Calculated properties

thermal ALD of W on W(110) from WH2Cp2, then O2, then CH3OH (doses: 10 Pa for 2 s then 100 Pa for 10 s then 100 Pa for 10 s, with 5 s purges) was studied in a mean-field microkinetic model on r2SCAN+rVV10//rev-vdW-DF2 (worse than guessing on published processes) (remark: this model missed its lab check; the precursor already loosens a ligand as it lands; the model has no sink for the precursor's carbon, so any that stays limits growth; saturation is unsure, as dense layers rebuild the surface; self-limited growth), where its net areal density of W atoms added per cycle at 200 °C equals 1.0 atoms/nm².